| Formula | Symmetry | System | lab value | Functional | Result |
|---|---|---|---|---|---|
| silicon(IV) oxide | C2/c, no. 15 | - | SiO2 (amorphous): band gap 8.9 eV (approximate) | DFT-HSE06 | calculated band gap E_g 7.8 eV |
| cubic TcSrO3 | - | - | - | DFT-r2SCAN | bulk modulus B 191 GPa |
| GaSiPN4 | R3 | (0001) surface | - | DFT-r2SCAN | surface energy 2.4 J/m2 |
| Fe2SrO4 | Cmc2_1, no. 36 | temperature: 300 | - | Boltzmann equation in PET-OMat, on a structure that the potential relaxed and DFT didn't | mean LTC at 300 K (phonon Boltzmann equation, machine-learned force field) 1.03 W/m-K; MLIP-BTE lattice thermal conductivity κ_L in the best-conducting direction at 300 K 1.11 W/m-K; lattice thermal conductivity along the least conductive direction at 300 K (BTE, machine-learned potential) 0.97 W/m-K; lattice thermal conductivity anisotropy ratio κ_max/κ_min at 300 K (BTE, machine-learned potential) 1.14; isotropic average of κ_l at 300 K in the absence of isotopic disorder (MLFF-based Boltzmann transport calculation) 1.03 W/m-K; mode-averaged relative phonon linewidth ⟨Γ/ω⟩ (MLFF + BTE, 300 K) 7.22 % |